At the MS2 level, RbYS2 in P-3m1, no. 164 shows an E_f of -2.0 eV per atom.

At the r2SCAN meta-GGA level, CdHg3Te4 in Pmm2, no. 25 shows an E_f of -0.3 eV per atom.

According to WC, NbWRhAl in P4mm, no. 99 (remark: doubtful: it includes the strain energy of another functional's geometry) has an E_f of -0.3 eV per atom.

At the r2SCAN+rVV10 level, Sb4Se4TeS in P2/m, no. 10 shows an E_f of -0.2 eV per atom.

At the OFR2 level, CaLuRh2 in P4/mmm shows an E_f of -0.6 eV per atom.

At the r2SCAN meta-GGA level, Ti3Fe2Ga in P4/mmm, no. 123 shows an E_f of -0.3 eV per atom.

At the HSE06 hybrid DFT level, Pb2GeSiTe8 in C2/m, no. 12 shows an E_f of 0.1 eV per atom.

At the optB88-vdW level, YHfCu in P4/nmm, no. 129 shows an E_f of -0.2 eV per atom.